Computed values

According to PBEsol, GaAl3N4 in Cm (-2.25% biaxial strain in the (001) plane, other dimensions held) has a hole conductivity effective mass (directional harmonic mean) of 0.683 mₑ, a ΔE vs. the undeformed cell of 16.96 meV atom⁻¹ and a ⟨σ_∥⟩ (tension positive) of -11.64 GPa.
According to PBE, Li3WBr6 in Fm-3m has an electronic density of states near the Fermi level (within about 0.2 eV) of 0.878 states/eV per atom.
According to r²SCAN, skutterudite cobalt triarsenide in Im-3 (remark: doubtful: the gap is so narrow that the bands may be crossed or inverted) has a calculated minimum direct energy gap of 0.141 eV. Experimentally, it has a band gap of 0.18 eV (skutterudite, polycrystal, hot-pressed, resistivity).
At the PET-OMAD-S (machine-learned potential) level, Pb2CGe in R3m shows a lowest zone-center optical phonon frequency (negative if imaginary) of 38.06 cm^-1.